Task: estimate the r²SCAN+rVV10 result for Ga3AsSe3 in Pmm2.
Answer: formation energy -0.61 eV per atom

Q: What does DFT-r2SCAN give for ε-Fe5Al8?
A: The formation energy is -0.21 eV per atom.